compound & space group & theory & result \\
\hline
orthorhombic Ba$_3$P$_2$O & Pbam, #55 & r²SCAN+rVV10 & conduction-band effective mass along c 0.61 m0; electron effective mass along b 1.5 m0; electron effective mass along a 3.0 m0 \\
monoclinic Ba$_2$SnTe$_3$ & C2/c, #15 & r²SCAN+rVV10 & electron effective mass along b 0.13 m0; effective electron mass at 10° to the c direction 1.0 m0; electron eff. mass (10° off the (100) normal) 2.3 m0 \\